Q: What does DFT (r2SCAN) give for Sn7Ge6Si3 (space group P3m1)?
A: The density of states within about 0.4 eV of the Fermi level is 0.128 states/eV per atom.